Calculated properties

r²SCAN predicts that LiBaEuO3 in Cmcm has a m$_h$* along c of 1.0 m_e, an effective hole mass parallel to a of 2.4 m_e and a hole effective mass along the b axis of 37 m_e.
r²SCAN+U predicts that Rb2U3MoO12 in C2/m has a net spin moment of 0.11 μ_B/atom.